First-principles data

Compound & Space group & Method & ω$_p$ [eV] & Root-mean-square Fermi velocity [×10⁵ m/s] & Bulk resistivity × electron mean free path [×10⁻¹⁶ Ω m²] & Lowest plasma frequency ω$_p$ [eV] & Largest principal plasma frequency [eV] & Resistivity × MFP along the best axis [×10⁻¹⁶ Ω m²] \\
\hline
orthorhombic Ca$_6$Mg$_5$Ga & Immm, orthorhombic & DFT (r2SCAN) & 4.25 & 5.60 & 16.3 & 3.99 & 4.38 & 15.7 \\
tetragonal Sr$_2$NiPd$_3$Ge$_4$ & P-4m2, tetragonal & DFT (r2SCAN) & 4.91 & 6.14 & 12.8 & 2.95 & 5.64 & 9.55 \\